{"formula": "InGaZnO₄ in the amorphous phase", "case": "Zn atom (bonded to 5 O; to 4 O without the defect; 2.69 Å from the defect) at interstitial H (charge -1; as a hydroxyl; nearest metals Zn at 2.3 Å, Ga at 2.4 Å, Zn at 2.6 Å, Ga at 2.7 Å and Zn at 2.7 Å)", "xc": "HSE06 on r2SCAN geometries", "remark": "such values missed their lab check; a learned potential made the glass; the structure isn't a minimum in HSE06; it may ionize in a larger cell; metals trap two of the electrons, and in HSE06 such forms are almost never as stable as charge +1; includes a lasting rearrangement of the glass; the sign means little, as η is near 1", "⁶⁷Zn C_Q [MHz]": -16.5}